We ran r²SCAN on the (110) surface of B2CS (I-42d) (7.3 Å film) and found that its surface energy γ is 1.76 J/m^2.